First-principles data

| Formula | Space group | System | Theory | Remark | Result |
|---|---|---|---|---|---|
| magnesium aluminate spinel | - | B_{Al} | r²SCAN | this charge state isn't settled | B local moment for q = +3 (PAW sphere) -0.01 Bohr magnetons |
| rhombohedral Sb2Te3 | R-3m | B on Te's site, on the 6c site with 3 Sb neighbours at a mean 3.00 Å | r2SCAN+rVV10 | this charge state isn't settled | B local moment for q = -2 (PAW sphere) 0.24 Bohr magnetons |
| tetragonal germanium dioxide | - | B_{O} | r²SCAN | - | B local moment for q = +4 (PAW sphere) 0.00 Bohr magnetons; B local moment for q = +2 (PAW sphere) 0.05 Bohr magnetons |